{"compound": "amorphous SiO2 film surface with an areal OH density of 4.1/nm²", "system": "reaction O-[C5H13O2Si]* + MoO2Cl2 → O-MoOCl2(O[C5H13O2Si])* at a full inhibitor layer of trimethoxy(propyl)silane (bound by Si(nPr)(OMe)3 + H* → SiC5H13O2* + CH4O; 2.8 per nm²), 1.45 nm² supercell", "method": "r2SCAN+rVV10", "remark": "one patch of a glass that a learned potential made; the slab has a lower form", "reacting Si-O distance at the transition state (shorter of two) [Å]": 1.84, "reacting Si-O distance at the transition state (longer of two) [Å]": 2.09, "reacting Mo-O distance at the transition state [Å]": 2.06}